Computed values

## Ca$_{2}$Ag$_{4}$ZnGa$_{3}$ (C222), In-for-Ga substitution (4-fold site), site fraction 1/9
MACE-MPA-0 (machine-learned potential) results
substitution energy: 0.05 eV

## aluminium (Al) (Immm), substitutional Ir atom, site fraction 1/48
DFT-HSE06 results
remark: doubtful
substitution energy: -2.37 eV

## CsRbCd2P2 (P-3m1), Ge substituting for P, 1 in 8
DFT-PBEsol results
substitution energy: 1.28 eV

## ordered ScAs$_{0.5}$Sb$_{0.5}$ (P6$_{3}$/mmc), Te-for-Sb substitution, site fraction 1/8
DFT-HSE06 results
remark: doubtful: it includes the strain energy of another functional's geometry
substitution energy: -0.92 eV

## Zr$_{2}$Ta$_{2}$WC$_{5}$ (Cm), Ti-for-Zr substitution (site 2 of 2), site fraction 1/6
DFT-r2SCAN results
substitution energy: 0.19 eV

## Sn$_{4}$Si$_{4}$CGe$_{7}$ (P1), Ga-for-Si substitution (site 4 of 4), site fraction 1/8
DFT-r2SCAN results
substitution energy: -0.09 eV

## BaCo$_{2}$Si$_{2}$ (I4/mmm), Ni-for-Si substitution, site fraction 1/10
DFT-HSE06 results
remark: doubtful: this method may have relaxed the cell to another structure than the given one
substitution energy: 3.43 eV

## MnGa (R$\bar{3}$m), Mo-for-Mn substitution (site 1 of 3), site fraction 1/13
PET-OMat-S (machine-learned potential) results
substitution energy: 0.62 eV

## RuWO5 (Amm2), P substituting for O (next to 2 Ru and 1 W), 1 in 20
DFT-PBEsol results
substitution energy: 3.95 eV

## Ag$_{2}$CuAsO$_{4}$ (P1), Hg-for-Ag substitution (8-fold site), site fraction 1/10
DFT-HSE06 results
substitution energy: 0.21 eV

## stishovite (SiO2) (P42/mnm), Zn substituting for Si, 1 in 8
DFT-HSE06 results
remark: doubtful: it includes the strain energy of another functional's geometry
substitution energy: 9.79 eV

## copper zinc tin sulphide (Cu$_{2}$ZnSnS$_{4}$) (Pmn2$_{1}$), O-for-S substitution (site 3 of 3), site fraction 1/16
DFT-HSE06 results
substitution energy: -0.42 eV